Computed values

According to DFT-PBEsol, a (101) surface slab of Ta<sub>4</sub>FeRh (t ≈ 8 Å, outermost Fe atoms replaced with Ru) has a mean nearest-neighbour distance of 2.512 Å, a separation of the outermost nuclei along the surface normal of 6.274 Å and a d<sub>NN</sub> between a substituted site and the rest of the film of 2.464 Å. At the DFT (r2SCAN) level, the (110) surface of Rh5CuAl4 (P4/mmm) (8.4 Å film) shows a mean nearest-neighbour distance of 2.515 Å, a height difference between the highest and lowest nuclei in the film of 6.367 Å and a min. internuclear distance of 2.454 Å. According to hybrid DFT (HSE06), a (010)-oriented surface of ordered Cd<sub>0.4</sub>Zn<sub>0.6</sub>S (Cm, no. 8) (5.8 Å thin film) has a mean nearest-neighbour distance of 2.329 Å, a height difference between the highest and lowest nuclei in the film of 4.369 Å and a min. internuclear distance of 2.255 Å. According to rVV10, an ultrathin sheet of HfTiPt<sub>2</sub>Se<sub>8</sub> (C2, no. 5) (1L) (remark: doubtful: the cells may differ in a second way, such as a distortion that only some of them made, so their differences needn't come from the stated change) has a mean nearest-neighbour distance of 2.540 Å. According to DFT (r2SCAN), a (110)-oriented surface of CaLaYAg (P4mm, no. 99) (7.7 Å thin film) has a mean nearest-neighbour distance of 3.132 Å, a height difference between the highest and lowest nuclei in the film of 5.235 Å and a min. internuclear distance of 2.977 Å. At the DFT (r2SCAN) level, the (101) surface of TiZn (P4/mmm) (9.0 Å film) shows a mean nearest-neighbour distance of 2.727 Å, a height difference between the highest and lowest nuclei in the film of 6.787 Å and a min. internuclear distance of 2.723 Å. At the DFT (r2SCAN) level, a (110)-oriented surface of ordered Hf<sub>0.5</sub>Ti<sub>1.5</sub>Cu (P4mm, no. 99) (6.3 Å thin film) shows a mean nearest-neighbour distance of 2.598 Å, a height difference between the highest and lowest nuclei in the film of 4.384 Å and a min. internuclear distance of 2.536 Å. At the DFT (r2SCAN) level, a (11-20)-oriented surface of Ti<sub>4</sub>InSnC<sub>2</sub> (P-6m2, no. 187) (7.8 Å thin film) shows a mean nearest-neighbour distance of 2.268 Å, a height difference between the highest and lowest nuclei in the film of 6.718 Å and a min. internuclear distance of 1.997 Å. According to DFT (r2SCAN), a (100)-oriented surface of YbGa<sub>2</sub>Al<sub>2</sub> (I4/mmm, no. 139) (8.3 Å thin film) (remark: doubtful) has a mean nearest-neighbour distance of 2.665 Å. At the rVV10 level, an ultrathin sheet of antimony selenide (Sb<sub>2</sub>Se<sub>3</sub>) (P2<sub>1</sub>/c, no. 14) (1L) shows a mean nearest-neighbour distance of 2.635 Å, a separation of the outermost nuclei along the surface normal of 3.079 Å, a cell length a of 4.422 Å and a cell length b of 13.08 Å. At the DFT-PBEsol level, a (110) film of VMnAl2 (about 12 Å thick, with Si for the outermost Al) (remark: doubtful) shows a mean nearest-neighbour distance of 2.453 Å, a separation of the outermost nuclei along the surface normal of 10.78 Å and a d<sub>NN</sub> between a substituted site and the rest of the film of 2.527 Å. According to r2SCAN+D3(BJ), an ultrathin sheet of platinum disulfide (PtS<sub>2</sub>) (P6<sub>3</sub>mc, no. 186) (thickness of 2 layers) has a mean nearest-neighbour distance of 2.385 Å, a separation of the outermost nuclei along the surface normal of 7.844 Å and an average spacing between neighboring layers of 5.361 Å. At the DFT-PBEsol level, a (100) film of Sc4GeS3 (about 8 Å thick, with Y for the outermost Sc) shows a mean nearest-neighbour distance of 2.606 Å, a separation of the outermost nuclei along the surface normal of 6.216 Å and a d<sub>NN</sub> between a substituted site and the rest of the film of 2.582 Å. According to DFT-PBEsol, a (101) film of Mg3Zr4 (about 9 Å thick ({771} on the underlying cubic axes), with Cd for the outermost Mg) has a mean nearest-neighbour distance of 2.939 Å, a separation of the outermost nuclei along the surface normal of 8.179 Å and a d<sub>NN</sub> between a substituted site and the rest of the film of 2.920 Å. According to hybrid DFT (HSE06), a (010)-oriented surface of SrAg<sub>2</sub>GeS<sub>4</sub> (Pmn2<sub>1</sub>, no. 31) (13.0 Å thin film) has a mean nearest-neighbour distance of 2.374 Å, a height difference between the highest and lowest nuclei in the film of 11.16 Å and a min. internuclear distance of 2.196 Å. At the hybrid DFT (HSE06) level, the (001) surface of LaYS3 (P21/m) (15.6 Å film) shows a mean nearest-neighbour distance of 2.700 Å, a height difference between the highest and lowest nuclei in the film of 13.91 Å and a min. internuclear distance of 2.624 Å.